{"compound": "MoWO5", "space_group": "I4mm", "method": "revPBE", "remark": "doubtful: it includes the strain energy of another functional's geometry", "ΔEf [eV atom⁻¹]": -1.87}
{"compound": "YScAlN3", "space_group": "Imm2", "method": "rSCAN", "remark": "doubtful: it includes the strain energy of another functional's geometry", "ΔEf [eV atom⁻¹]": -1.69}
{"compound": "indium bismuthide", "space_group": "R-3m", "method": "GGA-PBEsol", "ΔEf [eV atom⁻¹]": 0.05}
{"compound": "CdSnAsBi", "space_group": "R3m", "method": "GGA-PBE", "ΔEf [eV atom⁻¹]": -0.04}
{"compound": "Mg2Hg4S3Te3", "space_group": "P3m1", "method": "GGA-PBEsol", "ΔEf [eV atom⁻¹]": -0.48}
{"compound": "Rb2Al2SO3", "space_group": "R-3m", "method": "r²SCAN", "remark": "doubtful: it includes the strain energy of another functional's geometry", "ΔEf [eV atom⁻¹]": -2.47}
{"compound": "GeSnS3Se", "space_group": "P3m1", "method": "r²SCAN+D3(BJ)", "ΔEf [eV atom⁻¹]": -0.37}
{"compound": "MgHg2Te3", "space_group": "P3m1", "method": "PET-OMAD-S (machine-learned potential)", "ΔEf [eV atom⁻¹]": -0.36}
{"compound": "AgInBi2", "space_group": "Immm", "method": "MACE-MPA-0 (machine-learned potential)", "remark": "doubtful: it relaxed to a cell whose proportions differ from the given one's by over 8%", "ΔEf [eV atom⁻¹]": 0.09}
{"compound": "KInSe2", "space_group": "P-4m2", "method": "SevenNet-l3i5 (machine-learned potential)", "ΔEf [eV atom⁻¹]": -0.85}
{"compound": "LaBiAl2O6", "space_group": "P4/mmm", "method": "r²SCAN", "remark": "doubtful: it includes the strain energy of another functional's geometry", "ΔEf [eV atom⁻¹]": -2.98}
{"compound": "Cu2InGaO4", "space_group": "C2/m", "method": "r²SCAN", "ΔEf [eV atom⁻¹]": -1.39}
{"compound": "NaLaBiI", "space_group": "P4/mmm", "method": "PET-OMat-S (machine-learned potential)", "ΔEf [eV atom⁻¹]": -1.06}
{"compound": "Li3Ni3MnO8", "space_group": "C2/m", "method": "PBE+U", "ΔEf [eV atom⁻¹]": -1.60}
{"compound": "LaAl2NbO7", "space_group": "Cmcm", "method": "GGA-PBE", "ΔEf [eV atom⁻¹]": -2.92}
{"compound": "TaVS5", "space_group": "Pmm2", "method": "GGA-PBEsol", "remark": "doubtful: it relaxed to a cell whose proportions differ from the given one's by over 8%", "ΔEf [eV atom⁻¹]": -0.57}